Calculated properties

- rhombohedral ordered Mg0.5Cd0.5Te in R3m, no. 160, antisite Te on the Cd sublattice: r²SCAN+rVV10 with HSE06 band edges (remark: further charges may be stable) unpaired electron number in the q = +2 state 0.00, unpaired electron number in the q = +1 state 1, unpaired electron number in the q = 0 state 0.00, unpaired electron number in the q = -2 state 0.00
- rhombohedral NbLaCa2O6 in R3, no. 146, W replacing Nb: r²SCAN with HSE06 band edges unpaired electron number in the q = +1 state 0.00, unpaired electron number in the q = 0 state 1, unpaired electron number in the q = -1 state 2, unpaired electron number in the q = -2 state 3
- perovskite InLaO3, vacancy on the La sublattice: r²SCAN with HSE06 band edges (remark: further charges may be stable) unpaired electron number in the q = +1 state 0.00, unpaired electron number in the q = -2 state 1, unpaired electron number in the q = -3 state 0.00
- rhombohedral Sb2Te2S in R-3m, no. 166, Ni replacing Sb: r²SCAN+rVV10 with HSE06 band edges (remark: further charges may be stable) unpaired electron number in the q = -1 state 2
- Y4Si2O7S3 in I41/amd, Mg on Y's site, site 16h at 0 0.01 0.34: r²SCAN with HSE06 band edges (remark: further charges may be stable) unpaired electron number in the q = 0 state 1, unpaired electron number in the q = -1 state 0.00
- double perovskite WCa3O6, Cl replacing O, 4e site (0.26, 0.73, 0.43): r²SCAN with HSE06 band edges (remark: further charges may be stable) unpaired electron number in the q = +1 state 0.00, unpaired electron number in the q = 0 state 1
- tetragonal GaMg2AgTe4 in I-42m, no. 121, Al replacing Mg: r²SCAN+rVV10 with HSE06 band edges unpaired electron number in the q = +1 state 0.00, unpaired electron number in the q = 0 state 1, unpaired electron number in the q = -1 state 0.00
- perovskite MgKF3, vacancy on the F sublattice: r²SCAN with HSE06 band edges unpaired electron number in the q = +1 state 0.00, unpaired electron number in the q = 0 state 1, unpaired electron number in the q = -1 state 0.00
- wurtzite-derived WZn3N4, antisite N on the W sublattice: r²SCAN with HSE06 band edges unpaired electron number in the q = +3 state 0.00, unpaired electron number in the q = +2 state 1, unpaired electron number in the q = -1 state 0.00
- Cs3LiTi7O16 in P1, F on O's site, site 1a at 0.15 0.44 0.23: r²SCAN with HSE06 band edges (remark: further charges may be stable; Its formation energy is below zero at every Fermi level, so either the crystal takes up this defect in bulk, or a competing phase that would limit it isn't listed) unpaired electron number in the q = +1 state 0.00, unpaired electron number in the q = 0 state 1
- BaTiO3 in Amm2, Mn on Ti's site: r²SCAN with HSE06 band edges (remark: By its imaginary polar vibration the perfect crystal would distort at 0 K, and these numbers are for the undistorted form) unpaired electron number in the q = +3 state 2, unpaired electron number in the q = +2 state 1, unpaired electron number in the q = +1 state 2, unpaired electron number in the q = 0 state 3, unpaired electron number in the q = -1 state 4, unpaired electron number in the q = -2 state 5
- orthorhombic CdRbCl3 in Pnma, no. 62, Ba replacing Rb: r²SCAN+rVV10 with HSE06 band edges (remark: further charges may be stable) unpaired electron number in the q = +1 state 0.00, unpaired electron number in the q = 0 state 1
- rhombohedral YRbS2 in R-3m, no. 166, N replacing S: r²SCAN+rVV10 with HSE06 band edges unpaired electron number in the q = +2 state 1, unpaired electron number in the q = +1 state 0.00, unpaired electron number in the q = 0 state 1, unpaired electron number in the q = -1 state 0.00
- cubic Be3ZnSe4 in P-43m, no. 215, vacancy on the Zn sublattice: r²SCAN with HSE06 band edges (remark: further charges may be stable) unpaired electron number in the q = +2 state 0.00, unpaired electron number in the q = 0 state 0.00, unpaired electron number in the q = -1 state 1, unpaired electron number in the q = -2 state 0.00
- 3R-MoS2 in R3m, no. 160, antisite S on the Mo sublattice: r²SCAN+rVV10 with HSE06 band edges unpaired electron number in the q = 0 state 0.00, unpaired electron number in the q = -1 state 1, unpaired electron number in the q = -2 state 0.00
- NaLuS2 in R-3m, interstitial Lu: r²SCAN with HSE06 band edges (remark: further charges may be stable) unpaired electron number in the q = +3 state 0.00, unpaired electron number in the q = +2 state 1, unpaired electron number in the q = +1 state 0.00
- orthorhombic W3Sc2O12, W self-interstitial: r²SCAN with HSE06 band edges (remark: further charges may be stable) unpaired electron number in the q = +6 state 0.00, unpaired electron number in the q = +5 state 1, unpaired electron number in the q = +3 state 1, unpaired electron number in the q = +2 state 0.00, unpaired electron number in the q = +1 state 1, unpaired electron number in the q = 0 state 0.00
- monoclinic CaGeSiO5 in C2/c, no. 15, Li replacing Ca: r²SCAN with HSE06 band edges (remark: further charges may be stable) unpaired electron number in the q = 0 state 1, unpaired electron number in the q = -1 state 0.00
- rhombohedral GaInZnO4 in R3m, no. 160, Ir replacing In: r²SCAN with HSE06 band edges unpaired electron number in the q = +3 state 3, unpaired electron number in the q = +2 state 2, unpaired electron number in the q = +1 state 1, unpaired electron number in the q = 0 state 0.00
- M'-TaYO4, vacancy on the Ta sublattice: r²SCAN with HSE06 band edges unpaired electron number in the q = +3 state 0.00, unpaired electron number in the q = +2 state 1, unpaired electron number in the q = +1 state 0.00, unpaired electron number in the q = 0 state 1, unpaired electron number in the q = -1 state 0.00, unpaired electron number in the q = -5 state 0.00
- triclinic MoNdO4Br in P-1, no. 2, antisite Br on the O sublattice, 2i Wyckoff site with reduced coordinates (0.19, 0.43, 0.7): r²SCAN with HSE06 band edges unpaired electron number in the q = +1 state 0.00, unpaired electron number in the q = 0 state 1
- sulvanite-type TaCu3Te4, Fe replacing Ta: r²SCAN+rVV10 with HSE06 band edges unpaired electron number in the q = +1 state 2, unpaired electron number in the q = 0 state 3, unpaired electron number in the q = -1 state 4, unpaired electron number in the q = -2 state 5
- ScI3 in R-3, Zn on Sc's site: r²SCAN+rVV10 with HSE06 band edges (remark: further charges may be stable) unpaired electron number in the q = 0 state 1, unpaired electron number in the q = -1 state 0.00
- antifluorite Ca2Ge, B replacing Ge: r²SCAN with HSE06 band edges unpaired electron number in the q = +1 state 2, unpaired electron number in the q = 0 state 1, unpaired electron number in the q = -1 state 0.00
- monoclinic Be2Ge2As3P in C2, no. 5, Sb replacing Ge: r²SCAN with HSE06 band edges unpaired electron number in the q = +1 state 0.00, unpaired electron number in the q = 0 state 1
- Ga3AlO6 in P-1, Al vacancy: r²SCAN with HSE06 band edges unpaired electron number in the q = -2 state 1, unpaired electron number in the q = -3 state 0.00
- C19H20O in Cmc21, O vacancy: r²SCAN+rVV10 with HSE06 band edges unpaired electron number in the q = +1 state 1, unpaired electron number in the q = 0 state 0.00, unpaired electron number in the q = -1 state 1
- MgSeO3 in Pnma, Mg vacancy: r²SCAN with HSE06 band edges unpaired electron number in the q = -1 state 1, unpaired electron number in the q = -2 state 0.00
- MgCd3Te4 in Amm2, Mg vacancy: r²SCAN+rVV10 with HSE06 band edges (remark: further charges may be stable) unpaired electron number in the q = +2 state 0.00, unpaired electron number in the q = -1 state 1, unpaired electron number in the q = -2 state 0.00
- orthorhombic As2SO6 in P21212, no. 18, Al replacing As: r²SCAN+rVV10 with HSE06 band edges (remark: further charges may be stable) unpaired electron number in the q = 0 state 0.00, unpaired electron number in the q = -1 state 1, unpaired electron number in the q = -2 state 0.00
- tetragonal BeCd3Te4 in I-42m, no. 121, Ni replacing Cd, Wyckoff position 2a (0, 0, 0): r²SCAN+rVV10 with HSE06 band edges unpaired electron number in the q = 0 state 2, unpaired electron number in the q = -1 state 1
- tetragonal TaRhSr2O6 in I4/m, no. 87, vanadium replacing Rh: r²SCAN with HSE06 band edges unpaired electron number in the q = +2 state 0.00, unpaired electron number in the q = +1 state 1, unpaired electron number in the q = 0 state 2, unpaired electron number in the q = -1 state 3